First-principles data

[r2SCAN] B2 ruthenium monoaluminide (Pm-3m), (110)-oriented surface, t_film = 6.3 Å: WF = 4.7 eV
[PBEsol] CGe2Sn3 (P3m1), neutral point defect V_Ge (site 2 of 2), 24-atom cell, μi = μi(pure element): formation enthalpy = 0.8 eV